Task: estimate the r²SCAN result for LaCuO3 in Pm-3m.
Answer: calculated band gap 0.1 eV

Task: estimate the PET-OMAD, anharmonic (SCPH), at 300 K, on a structure that the potential relaxed and DFT didn't result for Sc$_2$BaF$_8$ in Fm$\bar{3}$m (temperature: 300).
Answer: volume at 300 K by SCPH in a learned potential 26.38 Å³ per atom

Q: What does r²SCAN give for ZnCuPt$_2$ in Fm$\bar{3}$m?
A: The magnetic moment is 0.0 μB per atom.

Task: estimate the GGA-PBE result for SnPtCa$_2$ in Fm$\bar{3}$m.
Answer: density 6.66 g/cm³, energy above competing phases 175 meV/atom, cohesive energy 3.79 eV/atom and states at Fermi level 0.54 per eV per atom